Simulation summary

According to CCSD(T)//ωB97X-D3(BJ), the gas-phase dissociative electron attachment e⁻ + PHEt → PEt + H⁻ (remark: not checked against measurements) has a thermodynamic threshold energy at 0 K of 2.47 eV.